Q: What does HSE06 give for monoclinic magnesium wolframate(010) (terminated by 2 O over Mg, from the bulk band edges)?
A: The ionisation energy is 8.05 eV.

Q: What does r2SCAN give for the (11-20) surface of MgPdO3 [R3c] (ending in O over 2 O, from the bulk band edges)?
A: The ionisation energy is 7.26 eV.

Q: What does HSE06 give for triclinic C₁₆H₂₆Cu₂N₄O₁₂(001) [P1̄] (terminated by H (out of H₂O) over CN and CH₃, from the bulk band edges)?
A: The ionisation energy is 7.07 eV.

Task: estimate the r2SCAN result for stannite copper manganese tin sulfide(001) (terminated by a half-occupied layer of Cu over 2 S, from the bulk band edges).
Answer: ionisation energy 5.02 eV

Q: What does r2SCAN give for monoclinic As₃Be₂PSn₂(111̄) [C2] (terminated by As over BeSn, from the bulk band edges)?
A: The ionisation energy is 5.06 eV.

Q: What does r2SCAN+rVV10 give for orthorhombic FeRbS₂(001) [Immm] (terminated by Rb over S, from the bulk band edges)?
A: The ionisation energy is 4.12 eV.

Task: estimate the r2SCAN result for the (110) surface of scheelite-type BaMoO4 [I41/a] (ending in O over O, from the bulk band edges).
Answer: ionisation energy 7.45 eV

Q: What does HSE06 give for the (010) surface of BaGa2O3S [Imm2] (ending in Ba2S2 over 2 O, from the bulk band edges)?
A: The ionisation energy is 6.20 eV.

Q: What does HSE06 give for the (110) surface of BaSrHfSnO6 [F-43m] (ending in half a plane of O over BaSrHfSnO2, from the bulk band edges)?
A: The ionisation energy is 7.33 eV.

Q: What does r2SCAN+U+rVV10 give for the (010) facet of orthorhombic CrF₅ (chromium(V) fluoride) [Pbcm] (terminated by a half-occupied layer of F over F, from the bulk band edges)?
A: The ionisation energy is 9.39 eV.

Q: What does HSE06 give for PbFCl-type FNdS(001) (terminated by S over Nd, from the bulk band edges) (remark: 4f levels left out)?
A: The ionisation energy is 7.05 eV.

Q: What does r2SCAN+U give for tetragonal F₆Mn₂Zn(110) [P4₂/mnm] (terminated by 3 F over Zn₂Mn₄F₆, from the bulk band edges)?
A: The ionisation energy is 7.11 eV.

Task: estimate the HSE06 result for monoclinic Cu₃GaIn₂Se₆(001) [C2] (terminated by CuInSe over Se, from the bulk band edges).
Answer: ionisation energy 5.60 eV

Task: estimate the r2SCAN result for orthorhombic BiO₄Sc(010) [Cmmm] (terminated by O over BiScO₂, from the bulk band edges).
Answer: ionisation energy 7.74 eV

Q: What does r2SCAN give for triclinic MoO₆Sb₂(001) [P1̄] (terminated by 4 O over 4 Sb, from the bulk band edges)?
A: The ionisation energy is 7.19 eV.

Q: What does HSE06 give for orthorhombic CuF₆Sr₂(001) [Cmce] (terminated by a half-occupied layer of F over 2 F and Sr₂Cu, from the bulk band edges)?
A: The ionisation energy is 8.69 eV.

Task: estimate the HSE06 result for the (001) surface of In2AlAs3 [I-4m2] (ending in half a plane of In over As and Al, from the bulk band edges).
Answer: ionisation energy 4.95 eV

Task: estimate the r2SCAN+rVV10 result for the (001) surface of příbramite (CuSbSe2) [Pnma] (ending in Sb over Se, from the bulk band edges).
Answer: ionisation energy 4.56 eV
Experimentally, CuSbSe2 (Pnma) has an ionisation energy of 4.88 eV (hydrazine solution-processed film).

Task: estimate the HSE06 result for the (0001) facet of hexagonal Li₃As (trilithium arsenide) [P6₃/mmc] (terminated by Li over LiAs, from the bulk band edges).
Answer: ionisation energy 3.27 eV

Q: What does r2SCAN+rVV10 give for orthorhombic AlBa₂BiS₅(010) [Pnma] (terminated by Ba over S, from the bulk band edges)?
A: The ionisation energy is 4.17 eV.

Q: What does r2SCAN give for orthorhombic BKLi₂O₃(011) [Pnma] (terminated by Li over K, from the bulk band edges)?
A: The ionisation energy is 4.17 eV.

Q: What does r2SCAN+rVV10 give for tetragonal As₂GaIn(101) [I4̄2d] (terminated by a half-occupied layer of As over In, from the bulk band edges)?
A: The ionisation energy is 4.84 eV.

Task: estimate the r2SCAN+rVV10 result for monoclinic BiInS(100) [C2/m] (terminated by S over Bi, from the bulk band edges).
Answer: ionisation energy 4.87 eV

Q: What does HSE06 give for rhombohedral MgSSeZn(112̄0) [R3m] (terminated by MgSSeZn over MgSSeZn, from the bulk band edges)?
A: The ionisation energy is 6.45 eV.